DFT results

When Co₃Fe₃Ni₂ [Fmmm] is calculated with DFT (PBEsol), the mass density is 8.952 g/cm³, the nearest-neighbor distance averaged over all atoms is 2.466 angstrom, the lattice constant a is 6.928 angstrom, the lattice parameter b is 7.018 angstrom, the lattice constant c is 7.045 angstrom and the avg. NN distance at the Ni site (12 neighbors) is 2.474 angstrom.